When AuAgCu2 (space group I4/mmm) is calculated with PET-MAD-S 1.6 (machine-learned potential) (remark: without LO-TO splitting), the maximum zone-center phonon frequency (no LO-TO splitting) is 194 cm-1.